Simulation summary

crystal & symmetry & theory & lowest optical phonon at the zone centre (negative if imaginary) [cm⁻¹] \\
\hline
GdPt5Al2 & I4/mmm & PET-OMat-S (machine-learned potential) & 71.49 \\